r2SCAN gives the Mg-Cu compound Mg3Cu5 [Cmmm, No. 65] a lightness in the CIE L*a*b* color space of 84, a redness (a*) of 3, a b* (CIELAB color) of -5 and a C* (CIELAB color) of 6.

r2SCAN gives Ni2PdSb [Pmmn] a lightness in the CIE L*a*b* color space of 76, a redness (a*) of 0.00, a b* (CIELAB color) of 5 and a C* (CIELAB color) of 5.

r2SCAN predicts that the Ir-Cu compound Ir2Cu3 [R-3m, No. 166] has a lightness in the CIE L*a*b* color space of 87, a redness (a*) of 1, a b* (CIELAB color) of 3 and a C* (CIELAB color) of 3.

r2SCAN predicts that the Ca-Y-Ga compound CaY2Ga2 [P4/mbm, No. 127] has a lightness in the CIE L*a*b* color space of 80, a redness (a*) of -1, a b* (CIELAB color) of 19 and a C* (CIELAB color) of 19.

r2SCAN gives Ba6Au3N2 [I4/mmm] a lightness in the CIE L*a*b* color space of 61, a redness (a*) of -6, a b* (CIELAB color) of 18 and a C* (CIELAB color) of 19.

r2SCAN gives the Mg-Ti-Rh-Zn compound MgTiRhZn [F-43m, No. 216] a lightness in the CIE L*a*b* color space of 79, a redness (a*) of -3, a b* (CIELAB color) of 4 and a C* (CIELAB color) of 5.

r2SCAN gives the Sr-Ag-In-Ga compound SrAg2InGa [Imm2, No. 44] a lightness in the CIE L*a*b* color space of 85, a redness (a*) of -5, a b* (CIELAB color) of 2 and a C* (CIELAB color) of 6.

r2SCAN predicts that the Mn-Fe-Zn compound MnFeZn [I4mm, No. 107] has a lightness in the CIE L*a*b* color space of 78, a redness (a*) of 0.00, a b* (CIELAB color) of 2 and a C* (CIELAB color) of 2.

r2SCAN+rVV10 gives BaRhBiSb [Cmcm] a lightness in the CIE L*a*b* color space of 74, a redness (a*) of -5, a b* (CIELAB color) of 7 and a C* (CIELAB color) of 8.

r2SCAN gives LaMgGeH [P4/nmm] a lightness in the CIE L*a*b* color space of 77, a redness (a*) of 2, a b* (CIELAB color) of -3 and a C* (CIELAB color) of 4.

r2SCAN predicts that the Zr-Ti-Ta compound ZrTi2Ta [P4/mmm, No. 123] has a lightness in the CIE L*a*b* color space of 74, a redness (a*) of 3, a b* (CIELAB color) of 1 and a C* (CIELAB color) of 3.

r2SCAN gives ZnMn4S8 (zinc manganese sulfide) [F-43m, No. 216] a lightness in the CIE L*a*b* color space of 63, a redness (a*) of 2, a b* (CIELAB color) of -4 and a C* (CIELAB color) of 4.